DFT results

[rev-vdW-DF2] amorphous SiO2 with 4.1 OH per nm², band of the antisymmetric Si-O stretch of O bonded to two Si (one mode per cell) at the reacting site after the step O-H* + SiMe3(NEt2) → O-SiMe2(NEt2)* + CH4, 1.5 nm² cell (remark: such values missed their lab check in r2SCAN+rVV10; one small patch, and a learned potential made the glass; the product may have lower forms): harmonic frequency = 1112 cm^-1
[r²SCAN+rVV10] Si(110) slab with H atoms on the remaining surface sites, band of the Ge-H stretch of GeH bonded to Ge and two Si (one mode per cell) at the reacting site after the step BH3(g) → BH2* + H* (at two bonded surface atoms (bare Ge and bare Ge)), 1.3 nm² cell (remark: the product may have lower forms): harmonic frequency = 2062 cm^-1, ν_anh (Morse estimate) = 1982 cm^-1, harmonic wavenumber with deuterium substituted for hydrogen = 1468 cm^-1
[r²SCAN+rVV10] amorphous HfO2 with 6.7 OH per nm², band of the symmetric Hf-O stretch of O bonded to two Hf (one mode per cell) at the reacting site after the step O-H* + O-HfCl3* → (O)2HfCl2* + HCl (earlier: HfCl4 binds at O-H and loses Cl as HCl), 1.2 nm² cell (remark: such values missed their lab check in r2SCAN+rVV10; one small patch, and a learned potential made the glass; the product may have lower forms): harmonic frequency = 610 cm^-1, harmonic wavenumber with deuterium substituted for hydrogen = 616 cm^-1
[r²SCAN+rVV10] β-Si3N4(0001) with 6.0 NH2 and 6.0 NH per nm², band of the C-C stretch of CH2 bonded to two C (mixed with the bend of CH bonded to two C and Ru; C-C stretch of CH bonded to two C and Ru; one mode per cell) at the reacting site after the step Ru(chd)(CO)3 → Ru(chd)(CO)2* + CO (chd = 1,3-cyclohexadiene), 1.5 nm² cell (remark: such values missed their lab check in r2SCAN+rVV10; the product may have lower forms): harmonic frequency = 890 cm^-1, harmonic wavenumber with deuterium substituted for hydrogen = 721 cm^-1
[PBEsol at r²SCAN's lattice] wurtzite GaN (P63mc), Li on Ga's site next to Mn on Ga's site, charge 0, Cs symmetry, local vibrational mode: the 2nd highest of 7, mostly of atoms other than the defect's Li (remark: may lie within the host's longitudinal optical band): harmonic vibrational frequency = 729 cm^-1
[PBEsol] bare a-InGaZnO4 (amorphous InGaZnO4) surface, band of the Al-O stretch of O bonded to Al, Ga and Zn (mixed with the Ga-O stretch of O bonded to Al, Ga and Zn; skeletal bend at Zn bonded to five O; one mode per cell) at the reacting site before the step AlMe2* → AlMe* + Me* (earlier: AlMe3 monomer dissociates at its bond to Me), 1.2 nm² cell (remark: such values missed their lab check in r2SCAN+rVV10; one small patch, and a learned potential made the glass): harmonic frequency = 850 cm^-1
[PBEsol at r²SCAN's lattice] sapphire (Al2O3), nearest-neighbor C_Al–C_Al pair, charge +4, Ci symmetry, local vibrational mode: the highest of 6, shared by the defect's C and C (remark: its lab check passed, but had no case like this): harmonic vibrational frequency = 1482 cm^-1